First-principles data

When near-interface O vacancy in HfSiO4/Si(001) (4.0 Å into the amorphous HfSiO4 from interface 1, the upper (001) face of Si against HfSiO4, at a site bonded to 2 Hf + 1 Si) is calculated with TASK (remark: one site in one model; the same calculation in HSE06 missed its lab check), the (+1/0) charge transition level above the Si VBM is 0.97 eV.
When P on Si's site with added H near the interface of Si2N2O on Si(001) (3.5 Å into the Si from interface 1) is calculated with HISS (remark: one site in one model; an unsure charge correction; the same calculation in HSE06 missed its lab check), the (+2/+1) charge transition level above the Si VBM is 0.87 eV.
We ran DFT (r2SCAN) on a Si vacancy with added 2 H near the interface of Si4O5N2 on Si(001) (3.4 Å into the Si from interface 1) (remark: one site in one model; the same calculation in HSE06 missed its lab check) and found that its (0/-1) charge transition level above the Si VBM is 0.64 eV.
When interstitial oxygen near the interface between SiO2 and Si(111) (0.6 Å into the Si from interface 1, bonded to 2 Si at charge 0, bonded to 2 Si at charge -2) is calculated with HISS (remark: one site in one model; one charge is only metastable; its rebonding leaves an atom further out short of a bond; the same calculation in HSE06 missed its lab check), the (0/-1) charge transition level above the Si VBM is 4.13 eV.